Computed values

When one Ir atom inserted into a silicon-rich a-SiN:H network containing 13% hydrogen (q = +1, average of the lowest-energy sites of the cells) is calculated with r²SCAN (remark: this method missed its lab check; the glass is a bond-switching model), the nearest-neighbor distance of Ir is 1.96 Å. When the aqueous Cd–Se oxidation reaction between H2O2 and the Cd(OH)(H2O)2–SeH molecular cluster model of CdSe (reactants plus 3 explicit H2O, etchant conc. 1 M, multistep oxidative route) is calculated with LC-ωPBE-D3(BJ)/SMD//B3LYP-D4 (remark: this method missed its lab check; the change with temperature is unreliable; the metal has fewer neighbors than in many solids, so may react far more easily than its film; the metal may hold too few waters; ωB97M-V's barriers on metals are below measured ones), the decadic logarithm of the Eyring–Polanyi rate per bond in s⁻¹ at 80 °C with etchant at 1 mol dm⁻³ is -9.2. When the recoil ejection of Cl from the surface of monoclinic ZrO2(-111), starting from the bare surface, with 2 Cl put in place of O at 0.8 per nm² (1.33 nm² slab at 0 K, Cl launched at 6.208 eV along the outward normal from 0.16 Å below the top atom, 2 bonds to substrate Zr, single run) is calculated with r2SCAN molecular dynamics, the peak restoring force on Cl is 2.05 eV/Å, the displacement of Cl along the outward surface normal at the maximum restoring force is 0.79 Å, the polar emission angle as the Cl comes clear of the surface is 11 degrees, the kinetic energy of Cl parallel to the surface at the moment of escape is 0.07 eV, the slab kinetic energy as the Cl atom clears the surface is 0.15 eV and the largest substrate-atom displacement u_max at the instant the emitted Cl gets clear is 0.28 Å. We ran HSE06 on N on O's site with added H near the interface of amorphous HfO2 on amorphous In2O3 (2.3 Å into the amorphous In2O3 from interface 1) (remark: one site in one model; the passivant doesn't stay bonded at the defect; its depth differs with its charge) and found that its total spin magnetic moment (q = 0) is 0.00 μB.